Computed values

formula & case & theory & TS bond length of the new H-Al bond [Å] & TS bond length of the new C-As bond [Å] & TS bond length of the scissile C-H bond [Å] & lower bound on the imaginary frequency of the transition state [cm⁻¹] \\
\hline
otherwise clean AlAs(110) & reaction CH3* → CH2* + H* (decomposition of an adsorbed fragment; the group's H moves to a surface Al atom that is two bonds from its site, and its C atom bonds to a surface As atom that is bonded to its site) at two bonded surface atoms (Al-CH3 and As-H), 1.36 nm² cell & r²SCAN+rVV10 & 1.67 & 2.94 & 2.11 & 731 \\